First-principles data

rhombohedral Ni$_3$CuAl$_4$ in No. 166 was studied in PBE (remark: doubtful: it includes the strain energy of another functional's geometry), where its formation energy per atom equals -0.54 eV/atom. SnGe2Si5 in Cm was studied in PBEsol, where its formation energy per atom equals 0.07 eV/atom. SnSb2Te4 in R-3m was studied in vdW-DF2 (remark: doubtful: it includes the strain energy of another functional's geometry), where its formation energy per atom equals -0.12 eV/atom. In the lab, it shows a formation enthalpy of -143.6 kJ/mol (298 K, EMF measurements). Within r2SCAN+D3(BJ), orthorhombic Al$_3$InAs$_2$Sb$_2$ in No. 42 (remark: doubtful: it includes the strain energy of another functional's geometry) is found to have a formation energy per atom of -0.34 eV/atom. triclinic manganese disulphide in No. 2 was studied in LDA (remark: doubtful: it includes the strain energy of another functional's geometry), where its formation energy per atom equals -0.79 eV/atom. Measurements on MnS2 (Pa-3) find a formation enthalpy of -224 kJ/mol (298 K). monoclinic Sb$_4$SSe$_2$Te$_3$ in No. 8 was studied in PET-OMat-S+D3(BJ) (machine-learned potential), where its formation energy per atom equals -0.20 eV/atom. orthorhombic Ca$_2$SnGe in No. 38 was studied in optB88-vdW (remark: doubtful: it includes the strain energy of another functional's geometry), where its formation energy per atom equals -0.74 eV/atom. monoclinic TiVO$_4$ in No. 7 was studied in PBE+rVV10L (remark: doubtful: it includes the strain energy of another functional's geometry), where its formation energy per atom equals -2.75 eV/atom. α-PbO2-type germanium(IV) oxide in No. 60 was studied in LAK (remark: doubtful: it includes the strain energy of another functional's geometry), where its formation energy per atom equals -1.88 eV/atom. Measurements on GeO2 (phase not stated) find a formation enthalpy of -538 kJ/mol (298 K). Rb2FCl in Pma2 was studied in PET-MAD-S 1.6 (machine-learned potential), where its formation energy per atom equals -2.47 eV/atom. Within PBEsol, monoclinic Nb$_2$W$_2$SSe$_7$ in No. 6 (remark: doubtful: it includes the strain energy of another functional's geometry) is found to have a formation energy per atom of -0.76 eV/atom. Within PBEsol, rhombohedral GaAlO$_3$ in No. 155 is found to have a formation energy per atom of -2.51 eV/atom. Within PET-OMAD-S (machine-learned potential), monoclinic TiTa$_4$VC$_4$ in No. 12 is found to have a formation energy per atom of -0.70 eV/atom. A sheet of Nb2W2Te3Se5 was studied in r2SCAN (remark: doubtful: it includes the strain energy of another functional's geometry), where its formation energy per atom equals -0.57 eV/atom. Within SevenNet-0 (machine-learned potential), In4GaPAs4 in Imm2 is found to have a formation energy per atom of -0.24 eV/atom. orthorhombic HfTiN$_2$ in No. 59 was studied in SevenNet-0 (machine-learned potential), where its formation energy per atom equals -1.81 eV/atom.